Simulation summary

Crystal; Space group; System; experimental value; Method; Remark; Result
orthorhombic Ba-Ca-Zn-Bi compound BaCaZnBi2; Cmc21; -; -; PBEsol; -; volume 32.0 Å³ per atom
orthorhombic BeZn2S3 (beryllium zinc sulfide); Imm2; -; -; HSE06; -; calculated band gap 4.05 eV
monoclinic Ga3AlNAs3; Pm; +0.5% biaxial strain in the (001) plane; -; PBEsol; -; lowest optical phonon at the zone centre (negative if imaginary) 45.57 cm⁻¹
LaIrZn; P-6m2; -; -; OFR2; -; formation energy -0.59 eV per atom
orthorhombic YBiOS2; Ima2; -; -; BLYP; -; formation energy -1.68 eV per atom
trigonal Ta4Ti2C3 (tantalum titanium carbide); P3m1; -; -; r²SCAN+SOC; -; volume 13.5 Å³ per atom
trigonal Sr3Ti2ZrO9 (strontium titanium zirconium oxide); P-3m1; -; -; PBEsol; -; volume 12.5 Å³ per atom
Cs4Si2AsP3; Cm; -; -; r²SCAN+D4; doubtful: it includes the strain energy of another functional's geometry; energy of mixing from Cs2SiP2 and Cs2SiAs2 in the Ibam structure 1.029 meV/atom
Ru4CuAl5; P-6m2; -; -; HSE06; -; calculated band gap 0.00 eV
tetragonal Fe-Be compound FeBe3; P4/mmm; -; -; PBEsol+DMFT; not the ground state; "largest lasting moment of a d shell in the paramagnet 0.776 μB; largest instantaneous moment of a d shell 1.671 μB; mass enhancement of the quasiparticles 2.322"
rhombohedral MgZrO3 (magnesium zirconium trioxide); R-3c; -; -; r²SCAN+D3(BJ); without LO-TO splitting; highest zone-center phonon 758 cm⁻¹
Li3CaRu2Ga6; R3m; -; -; HSE06; -; formation energy -0.37 eV per atom
rhombohedral FrKI2 (francium potassium iodide); R-3m; -; -; BEEF-vdW; -; "elastic constant C13 7.50 GPa; elastic constant C33 14.29 GPa; elastic constant C44 7.55 GPa; Poisson's ratio (Hill average) 0.281; longitudinal speed of sound in a polycrystal 2.033 km/s; transverse speed of sound in a polycrystal 1.122 km/s"
cubic Al-Pt-Cu compound AlPtCu4; F-43m; -; -; EAM (force field); -; bulk modulus 133 GPa
tetragonal InO (indium(II) oxide); I4/mmm; -; -; r2SCAN; -; formation energy -1.57 eV per atom
monoclinic Ga3SeS; P2/m; -; -; WC; -; density of states within about 0.2 eV of the Fermi level 0.268 states/eV per atom
trigonal SrMgAg2Si2 (strontium magnesium silver silicide); P-3m1; -; -; PBEsol; -; volume 20.2 Å³ per atom
monoclinic Pb2Nb2O7 (lead niobium oxide); C2/m; -; -; LAK; doubtful: it includes the strain energy of another functional's geometry; formation energy -2.49 eV per atom
tetragonal Ag2GaBSe4; I-4; -; -; r2SCAN; without LO-TO splitting; highest zone-center phonon 536 cm⁻¹
Ga2Al3P3As2; R3m; +1% biaxial strain in the (0001) plane, other dimensions held; -; PBEsol; -; calculated smallest direct gap 1.187 eV
Pb3S2Se; I4/mmm; at 2 GPa; -; SCAN+rVV10; -; volume 26.2 Å³ per atom
tetragonal Ca-Ti-Pt compound CaTi2Pt2; I4/mmm; on the lattice of CaZr2Pt2; -; HSEsol; without LO-TO splitting; highest zone-center phonon 238 cm⁻¹
rhombohedral Cs2PbSe2O8; R-3m; -; -; LDA; -; formation energy -1.30 eV per atom
TiSi4C5; Cm; -; -; PBEsol; -; volume 10.8 Å³ per atom
tetragonal Co2HfSi2 (cobalt hafnium silicide); I4/mmm; -2% biaxial strain in the (110) plane; -; PBEsol; -; "density of states within about 0.2 eV of the Fermi level 0.530 states/eV per atom; energy relative to the unstrained cell 14.70 meV/atom; mean in-plane stress, positive in tension -9.199 GPa"
MoCu; P4/mmm; -; -; LDA; -; calculated band gap 0.00 eV
tetragonal V-Pt-Zn compound V2Pt3Zn; P4/mmm; -; -; r²SCAN+SOC; -; volume 14.0 Å³ per atom
rhombohedral SrYInSnO6; R3; -; -; MACE-MPA-0 (machine-learned potential); -; volume 14.7 Å³ per atom
tetragonal Mg-Sc-Rh compound Mg3Sc2Rh; P4/mmm; -; -; r2SCAN; -; formation energy -0.39 eV per atom
rhombohedral NaGaSe2 (sodium gallium selenide); R-3m; -; -; PBEsol; -; elastic Debye temperature 281.6 K
zinc-blende AlP; F-43m; -1% uniaxial strain along [110]; unstrained AlP (zincblende, F-43m): band gap = 2.45 eV (298 K, indirect); DD-r²SCANH; -; calculated band gap 2.43 eV
D019 Ti3In; P63/mmc; -; -; LDA (VWN); doubtful: it includes the strain energy of another functional's geometry; energy relative to the Pm-3m structure -2.27 meV/atom